When hexagonal InFeO3 [P63/mmc, #194] (biaxially strained by -3% in the (0001) plane, cell otherwise fixed) is calculated with DFT (PBEsol), the electronic density of states near the Fermi level (within about 0.2 eV) is 0.612 states/eV per atom, the DOS spin polarization near E_F is -84.09 %, the maximum local spin moment is 2.226 Bohr magnetons, the strain energy E_s is 29.02 meV per atom and the ⟨σ_∥⟩ (tension positive) is -14.43 GPa. When cubic ZrN [Fm-3m, #225] (fixed NbN cell) is calculated with DFT (PBE), the electronic density of states near the Fermi level (within about 0.2 eV) is 0.294 states/eV per atom. When VPtSi [F-43m] (on the lattice of VCoSi) is calculated with r2SCAN meta-GGA, the electronic density of states near the Fermi level (within about 0.2 eV) is 0.507 states/eV per atom, the average electron speed at the Fermi level is 2.589 10⁵ m/s, the DOS spin polarization near E_F is 87.00 % and the maximum local spin moment is 0.980 Bohr magnetons. We ran DFT (PBE) on TaNbN2 [Pmma] and found that its electronic density of states near the Fermi level (within about 0.2 eV) is 0.186 states/eV per atom. We ran DFT-LDA on monoclinic ordered Si2.5Ge0.5C2 [Cm, #8] (sheared by +4.5% between the [100] and [010] axes) and found that its electronic density of states near the Fermi level (within about 0.2 eV) is 0.106 states/eV per atom, its strain energy E_s is 6.497 meV per atom and its stress in shear is 4.042 GPa. When orthorhombic Ag3In3Sn2 [Pmm2, #25] is calculated with DFT (PBEsol), the electronic density of states near the Fermi level (within about 0.2 eV) is 0.371 states/eV per atom. When Ti2GaB [P63/mmc] is calculated with r2SCAN meta-GGA, the electronic density of states near the Fermi level (within about 0.2 eV) is 0.571 states/eV per atom. When a sheet of MoReS4 is calculated with DFT (PBEsol), the electronic density of states near the Fermi level (within about 0.2 eV) is 0.491 states/eV per atom. When Na2VF6 [P-3m1] is calculated with r2SCAN meta-GGA, the electronic density of states near the Fermi level (within about 0.2 eV) is 0.578 states/eV per atom, the DOS spin polarization near E_F is 100 % and the maximum local spin moment is 0.992 Bohr magnetons. When monoclinic CoNi3Ge2Si2 [Pm, #6] ((001) in-plane biaxial strain of -0.75%) is calculated with DFT (PBE), the electronic density of states near the Fermi level (within about 0.2 eV) is 0.306 states/eV per atom, the strain energy E_s is 1.270 meV per atom and the ⟨σ_∥⟩ (tension positive) is -2.051 GPa. We ran revPBE+D3(BJ) on tetragonal In4GaAs2Bi3 [I-4m2, #119] (remark: doubtful) and found that its electronic density of states near the Fermi level (within about 0.2 eV) is 0.122 states/eV per atom. When hexagonal Mn6IrPd [P-6m2, #187] (uniaxial [0001] strain of +0.8%) is calculated with DFT (PBE), the electronic density of states near the Fermi level (within about 0.2 eV) is 0.792 states/eV per atom, the strain energy E_s is 1.143 meV per atom and the stress along the uniaxial loading direction (positive for tension) is 3.598 GPa.